Calculated properties

a HfSSe/Mo$_{0.75}$W$_{0.25}$S$_{2}$ heterobilayer was studied in r2SCAN+rVV10 with HSE06 band edges, where its electron barrier from Mo$_{0.75}$W$_{0.25}$S$_{2}$ into HfSSe equals -0.690 eV.
Within r2SCAN+rVV10 with HSE06 band edges, a NiSi$_{3}$P$_{4}$ (102) (I-42m)/AlAsO$_{4}$ (01-12) (P3$_{1}$21) stack is found to have a hole barrier from NiSi$_{3}$P$_{4}$ into AlAsO$_{4}$ of 3.70 eV and an electron barrier from AlAsO$_{4}$ into NiSi$_{3}$P$_{4}$ of -1.62 eV.
Fm-3m Cu(100) on Pnma YCuS2(100), fit 2 was studied in r2SCAN+rVV10 (remark: this method failed a lab check: work of separation), where its W$_{sep}$ equals 1.27 J m⁻².
Within r2SCAN+rVV10 with HSE06 band edges, Cmcm ZrSi2(010) on P2/c ScTaO4(110) (remark: this method failed a lab check: a barrier's change between two metals on one substrate) is found to have a Schottky barrier height for electrons of 1.17 eV and a Schottky barrier height for holes of 4.62 eV.
Within r2SCAN+rVV10, LaSF (001) (P4/nmm) grown on Cu$_{2}$CdSiTe$_{4}$ (001) (I-42m) is found to have a W$_{sep}$ of 0.381 J m⁻², a shortest interfacial contact distance of 2.28 Å and a dipole-induced potential shift at the interface of 0.238 eV.
Within r²SCAN, GaNb$_{3}$C [Cmcm] is found to have a formation energy from the elements of -0.58 eV per atom.
Within dielectric-dependent PBE0, amorphous Hf$_{0.6}$Si$_{0.4}$O$_{2}$/4H-SiC (remark: a learned potential made the glass) is found to have a calculated band-gap energy of the gate insulator of 7.37 eV.
PbSnO$_{3}$/PbHfO$_{3}$, (001) orientation, at the in-plane lattice constant of LaInO$_{3}$ was studied in a dielectric-dependent hybrid + spin-orbit coupling (remark: this method failed a lab check: barrier for electrons), where its electron barrier from PbSnO$_{3}$ into PbHfO$_{3}$ equals 0.634 eV.
Within r2SCAN+rVV10 with HSE06 band edges, a WSe$_{2}$ (0001) (P6$_{3}$/mmc)/KAgO (101) (I4/mmm) stack is found to have a hole barrier from WSe$_{2}$ into KAgO of -0.267 eV and an electron barrier from KAgO into WSe$_{2}$ of -1.81 eV.
a CaO (100) (Fm-3m)/BaSnO$_{3}$ (100) (Pm-3m) stack was studied in r2SCAN+rVV10 with HSE06 band edges, where its hole barrier from CaO into BaSnO$_{3}$ equals 0.665 eV and its electron barrier from BaSnO$_{3}$ into CaO equals 3.39 eV.
Within r2SCAN with HSE06 band edges, a Pb contact on BeTe (110) (remark: this method failed a lab check: a barrier's change between two contacts on one III–V crystal; this method failed a lab check: a barrier's change between two nitrides or other such compounds on Si or Ge) is found to have a Schottky barrier height for electrons of 1.74 eV and a Schottky barrier height for holes of 0.667 eV.
Within r2SCAN+rVV10 with HSE06 band edges, Pb(001) on SnO2-ended BaSnO3(001) (cubic perovskite structure) is found to have a Schottky barrier height for electrons of -0.203 eV.
Within r2SCAN+rVV10 with HSE06 band edges, a ScSi (111) (Cmcm) contact on PbS (100) (Fm-3m) (remark: this method failed a lab check: a barrier's change between two metals on one substrate) is found to have a Schottky barrier height for holes of 0.848 eV.
Within r2SCAN+rVV10 with HSE06 band edges, a RbO (001) (Immm)/AgAlSe$_{2}$ (101) (I-42d) stack is found to have a hole barrier from RbO into AgAlSe$_{2}$ of 1.22 eV and an electron barrier from AgAlSe$_{2}$ into RbO of 2.41 eV.
PtTe$_{2}$ (0001) (P-3m1) grown on MoS$_{2}$ (0001) (P6$_{3}$/mmc) was studied in r2SCAN+rVV10 (remark: this method failed a lab check: work of separation), where its W$_{sep}$ equals 0.298 J m⁻².
BeSe (100) (F-43m) grown on Ca$_{4}$P$_{2}$O (001) (I4/mmm) was studied in r2SCAN+rVV10, where its W$_{sep}$ equals 1.23 J m⁻², its shortest interfacial contact distance equals 2.11 Å and its dipole-induced potential shift at the interface equals 1.78 eV.